DFT results

[HSE06] Al₃PBiSb [P3m1, No. 156] (remark: without LO-TO splitting): highest optical phonon frequency at Γ = 439 1/cm
[r2SCAN] BaAu₂Sn₂ [I4/mmm, No. 139], [110]–[001] shear strain: +3% (remark: without LO-TO splitting): highest optical phonon frequency at Γ = 136 1/cm